Computed values

In the lab, unstrained BP (sphalerite, F-43m) shows a hole mobility of 70 cm²/(V s) (300 K, low-temperature form). According to PBEsol on HSE06 bands with spin–orbit coupling, wurtzite BP (-2.4% biaxial strain in the (11-20) plane) has a one-third of the trace of the hole mobility tensor at 300 K of 3845 cm² V⁻¹ s⁻¹ and a mean mobility of holes parallel to the strained plane at 300 K of 4268 cm² V⁻¹ s⁻¹. According to PBEsol on HSE06 bands with spin–orbit coupling, TiSiC2 in P-4m2 (-0.8% biaxial strain in the (110) plane) (remark: doubtful) has a one-third of the trace of the hole mobility tensor at 300 K of 163.3 cm² V⁻¹ s⁻¹ and a μ_h,⊥ (⊥ to strained plane, T = 300 K) of 119.9 cm² V⁻¹ s⁻¹. According to PBEsol on HSE06 bands with spin–orbit coupling, B3N2P in I-4m2 (remark: doubtful) has a one-third of the trace of the hole mobility tensor at 300 K of 118.9 cm² V⁻¹ s⁻¹, a mobility of holes parallel to the basal plane at T = 300 K of 159.3 cm² V⁻¹ s⁻¹ and a μ_h,⊥ (⊥ to strained plane, T = 300 K) of 159.3 cm² V⁻¹ s⁻¹. At the PBEsol on HSE06 bands with spin–orbit coupling level, Sc2GaN3 in I4/mmm (remark: doubtful) shows a one-third of the trace of the hole mobility tensor at 300 K of 164.9 cm² V⁻¹ s⁻¹ and a mobility of holes parallel to the basal plane at T = 300 K of 199.3 cm² V⁻¹ s⁻¹. According to PBEsol on HSE06 bands with spin–orbit coupling, GaBP2 in P-4m2 (+2% biaxial strain in the (001) plane) has a one-third of the trace of the hole mobility tensor at 300 K of 599.6 cm² V⁻¹ s⁻¹ and a mean mobility of holes parallel to the strained plane at 300 K of 563.9 cm² V⁻¹ s⁻¹.